SnCo2Fe4Si in P-4m2 was studied in DFT (r2SCAN), where its absolute value of the spin moment μS at the Co site (SOC included) equals 1.37 μB and its total spin mag. moment incl. SO coupling equals 12.00 μB per formula unit.

ULiCsTe3 in Cmcm was studied in r²SCAN+rVV10, where its absolute value of the spin moment μS at the U site (SOC included) equals 2.06 μB and its total spin mag. moment incl. SO coupling equals 1.92 μB per formula unit.

NaLiPaS3 in P21/m was studied in DFT (r2SCAN), where its absolute value of the spin moment μS at the Pa site (SOC included) equals 0.80 μB.

TaNpBa2O6 in C2/m was studied in DFT (r2SCAN), where its absolute value of the spin moment μS at the Np site (SOC included) equals 3.13 μB.

CrAmO6 in C2 was studied in r²SCAN+rVV10, where its absolute value of the spin moment μS at the Am site (SOC included) equals 2.42 μB and its total spin mag. moment incl. SO coupling equals 2.88 μB per formula unit.

Within DFT (r2SCAN), Bi3Ti4 in I-43d is found to have an absolute value of the spin moment μS at the Ti site (SOC included) of 1.07 μB.

AuCo2Ta2 in P4/mbm was studied in DFT (r2SCAN), where its absolute value of the spin moment μS at the Co site (SOC included) equals 0.93 μB.

Within DFT (r2SCAN), GaPt6Fe in P4/mmm is found to have an absolute value of the spin moment μS at the Fe site (SOC included) of 3.62 μB.